DFT results

compound  case  theory  mean length of the stretching bonds [Å]
alpha-cristobalite SiO$_{2}$ (101) surface carrying 4.9 × 10¹⁴ single silanols/cm²  band of the O-H stretch of hydrogen-bonded OH bonded to Si (one mode per cell) at the reacting site before the step O-HfCl3* + glycol → O-HfCl2(OCH2CH2OH)* + HCl (earlier: HfCl4 binds at O-H and loses Cl as HCl), lateral cell size 1.6 nm²  GGA-PBEsol  0.985